Computed values

r2SCAN+rVV10 predicts that a superlattice of alternating rutile TiO2 and HfO2 layers in the (001) orientation (fully relaxed P21/c cell, repeat of 2 + 1 cation layers, referred to ideal rutile axes, a no longer than b) (remark: not checked against measurements; the rutile cell can't hold a distortion that may lower it; functionals give different space groups) has a unit cell parameter a of 4.664 Å, a lattice parameter b of 4.664 Å, a lattice parameter c of 3.042 Å and a formula unit volume Vfu of 33.09 Å3.
r2SCAN+rVV10 predicts that the ligand transfer F* + SiCl2(CH3)2 → Cl* + SiFCl(CH3)2, which hands Cl to a top Zr atom (originally bonded to 5 F and 3 O) on fluorinated monoclinic ZrO2(-111), with 18.0 F per nm² (1.33 nm² cell) (remark: the product has a lower form; the starting site has a lower form; the surface is metastable, as it has a lower form) has a bond length of the newly formed Cl–Zr bond in the product state of 2.60 Å.